First-principles data

Formula  Case  Functional  Q_B(Pt) [e]  Hirshfeld-partitioned spin magnetization on Pt [μ_B]  Total magnetisation [μ_B]  Minimum Pt–C separation [Å]
single-atom Pt on a suspended graphene sheet with a 4O-substituted divacancy rim  relaxed adsorption geometry  r2SCAN+rVV10  -0.11  0.00  0  2.02